Computed values

formula; system; theory; remark; Cl-Zn separation at the saddle point (bond formed in the reaction) [Å]; Nb-F separation at the saddle point (bond formed in the reaction) [Å]; niobium-chlorine distance in the transition-state geometry, for the bond that breaks [Å]; minimum possible magnitude of the TS imaginary frequency [cm-1]
(110) ZnF2; ligand transfer F* + NbCl5 → Cl* + NbFCl4, which hands Cl to a top Zn atom (originally bonded to 5 F), 1.65 nm² supercell; r2SCAN+rVV10; the saddle may be that of another motion; 2.40; 1.96; 3.60; 30